| Crystal | Symmetry | System | Theory | Remark | Formation energy [eV] |
|---|---|---|---|---|---|
| Ga2PAs | Cm | neutral Cu interstitial, under -0.75% of biaxial strain in the (11-20) plane ({110} on the underlying cubic axes), 36-atom cell, from the pure elements | PBEsol+D3 | doubtful: it includes the strain energy of another functional's geometry | 2.26 |
| Ga3P2As | I-4m2 | neutral Ga vacancy (next to 4 P), 30-atom supercell, referenced to the pure elements | rSCAN | doubtful: it includes the strain energy of another functional's geometry | 4.50 |
| ordered LiBr0.5I0.5 | P3m1 | neutral Br vacancy, 36-atom supercell, referenced to the pure elements | PET-OMat-S+D3(BJ) (machine-learned potential) | - | 4.44 |
| ordered Hf0.5Zr0.5O2 | Cmmm | neutral native O interstitial, 24-atom supercell, referenced to the pure elements | MACE-MPA-0 (machine-learned potential) | - | 1.46 |
| ordered Cd0.75Zn0.25S | P-42m | neutral Cd vacancy (site 2 of 2), (001) biaxial strain ε = -0.5%, 32-atom cell, relative to the pure elements | PBE | doubtful: it includes the strain energy of another functional's geometry | 3.41 |
| GaAl2N3 | Cmc21 | neutral N antisite on the Ga site, 24-atom supercell, referenced to the pure elements | PBEsol+D3 | doubtful: it includes the strain energy of another functional's geometry | 7.11 |
| half-Heusler TiPtSn | F-43m | neutral Pt-on-Ti antisite, 24-atom cell, from the pure elements | MACE-MPA-0+D3(BJ) (machine-learned potential) | - | 2.24 |
| ordered AlP0.5As0.5 | P3m1 | neutral P antisite on the As site, 36-atom supercell, referenced to the pure elements | r2SCAN | doubtful: it includes the strain energy of another functional's geometry | -0.19 |